| crystal | symmetry | system | method | remark | net spin magnetic moment per cell [Bohr magnetons] | highest spin moment of any atom [Bohr magnetons] |
|---|---|---|---|---|---|---|
| Hf3ZrSe5Te3 | Pm | neutral tellurium-site vacancy (site 2 of 3), 24-atom cell | PBE+D3(BJ) | doubtful: the moment doesn't fit the electron count, so bands are partly filled on this k-mesh | 1.348 | 0.204 |
| potassium tetrachloroplatinate(II) | P4/mmm | selenium at the chlorine position, 1 in 16 | PBEsol | - | 1 | 0.282 |
| KAlF4 | P4/mbm | neutral F interstitial, 24-atom cell | r2SCAN | - | 1 | 0.605 |
| Sc2O3 | P-3m1 | N substituting for O (6-fold site), 11.1% N | WC | - | 1 | 0.589 |
| willemite-II Si3N4 | I-43d | neutral N interstitial, 28-atom cell | PBE | - | 1 | 0.181 |
| InGaSe2 | R3m | lead at the indium position, 1 in 7 | PBEsol+D3(BJ) | doubtful | 0.275 | 0.039 |
| CdInAlO4 | R3m | neutral cadmium-site vacancy, 28-atom cell | LAK | - | 2 | 0.432 |
| gallium(II) selenide | - | neutral gallium-site vacancy in a sheet, 36-atom cell | LDA | doubtful | 0.000 | 0.000 |
| silicon diselenide | Ibam | chlorine at the selenium position, 25% Cl | r2SCAN+rVV10 | - | 1 | 0.249 |
| rock-salt lithium chloride | Fm-3m | neutral chlorine-site vacancy, 32-atom cell | r2SCAN | - | 1 | 0.008 |
| In2AlGaO6 | R3 | zinc at the indium position (site 2 of 2), 12.5% Zn | LDA | doubtful: a missing or small moment may come from starting with too little spin, or none | 0.000 | 0.000 |
| Ba2SrO3 | P-3m1 | neutral copper at an interstitial site, 24-atom cell | PBE+D4+U | doubtful | 0.091 | 0.005 |